Q: What does r²SCAN+rVV10 give for one He atom in a-InGaZnO4 (at the saddle point in the ring of 1 Ga, 2 In, 1 Zn and 4 O atoms forming one cell's bottleneck, centered 1.52 Å from the closest atom of the undeformed glass, with a closest contact of 2.07 Å between He and O) (remark: a learned potential made the glass)?
A: The highest harmonic eigenfrequency of the guest with the glass immobilised is 720 cm-1 and the harmonic vibrational frequency of the guest's 2nd highest mode with the glass atoms frozen is 520 cm-1.